Calculated properties

single Mo adatom on Al(111) with 0.25 ML Mn substituted into the top layer
functional: DFT (PBEsol)
remark: the same calculation in r2SCAN+rVV10 missed its lab check on metal adatoms; the adatom is metastable, as it's lower once it enters or rearranges the surface; the adatom is partly embedded, or the surface buckles under it; the added element's arrangement is assumed
E_ads (vs. isolated atom, negative = bound): -5.899 eV